Q: What does r2SCAN+rVV10 give for P63/mmc Re(0001) on I41/amd CaCrO4(100)?
A: The shortest distance across the interface is 1.96 Å and the interface dipole is -0.0269 eV.

Q: What does r2SCAN+rVV10 give for face-centered cubic Al (100) on a tetragonal SnO (001) substrate?
A: The shortest distance across the interface is 2.77 Å and the interface dipole is 0.446 eV.

Q: What does r2SCAN+rVV10 give for Immm Nb3B4(001) on I4/mmm CsAuCl3(001)?
A: The shortest distance across the interface is 2.31 Å and the interface dipole is -0.0663 eV.

Q: What does r2SCAN+rVV10 give for Pm-3m Sc3InN(100) on F-43m BAs(110)?
A: The shortest distance across the interface is 2.38 Å and the interface dipole is -1.79 eV.